B3LYP-D4/C-PCM run on second transition state in the aqueous cleavage of the Si-N bond of Si(OH)3-NH2 (a cluster model of silicon nitride) by water (helped by acetic acid), 3 further explicit waters, etchant at 1 mol/L, associative path; at this point: Si-N breaks finished: interatomic distance r(Si-N) for the bond to the departing group = 2.546 angstrom, unsigned wavenumber of the imaginary mode = 81 cm^-1
transition-state theory on r2SCAN+rVV10 run on clean ruthenium (0001) surface, HfI4 adsorbed on a full inhibitor layer of aniline (bound by aniline → C6H6N* + ½ H2; 1.9 per nm²), less one molecule per cell,, 1.57 nm² slab cell, gas phase at 10 Pa (remark: not checked against measurements; with estimated vibrations) finished: common logarithm of the fraction of sites occupied by the intact molecule at equilibrium at 250 °C, disregarding reactions = 0.0
r2SCAN with semicore states run on low-density a-InGaZnO₄ model with ρ = 4.75 g·cm⁻³, O atom (bonded to 2 Ga and 1 Zn at 1.82 to 1.99 Å), pristine, quenched model 3 (remark: such values missed their lab check; a learned potential made the glass) finished: ¹⁷O quadrupole coupling C_Q (eQV_zz/h) = 4.92 MHz
ωB97M-V//ωB97X-D3(BJ) run on the gas-phase dissociation SbH2(SiH3)⁺ → SbH2⁺ + SiH3 (remark: not checked against measurements) finished: dissociation energy D_0 = 2.56 eV